Computed values

DFT-PBE predicts that layered LiNiO2 (R-3m) (on the lattice of LiMoO2) has a density of states at the Fermi level of 0.490 states/eV per atom, a mean Fermi velocity of 2.111 10⁵ m/s, a spin polarisation near the Fermi level of 100 % and a largest spin moment on one atom of 0.815 μB.

DFT (LDA) gives ordered In0.125Al0.875 (#166) a density of states at the Fermi level of 0.403 states/eV per atom.

rev-vdW-DF2 predicts that MoNbSSe3 (#156) (under biaxial strain of +1.5% in the (0001) plane) has a density of states at the Fermi level of 0.536 states/eV per atom, an energy relative to the unstrained cell of 6.080 meV/atom and a mean in-plane stress, positive in tension of 2.977 GPa.

DFT-PBEsol predicts that BaO3Re (#194) has a density of states at the Fermi level of 0.153 states/eV per atom.